With GGA-PBEsol, we obtain for Hf2TiZr6Ag3 (space group Cmmm, no. 65) an atomic volume of 20.2 Å^3/atom.